First-principles data

We ran DFT (r2SCAN) on Cu$_5$Ba$_2$Si$_4$ [C2/m] and found that its E$_{form}$ is -0.26 eV atom⁻¹.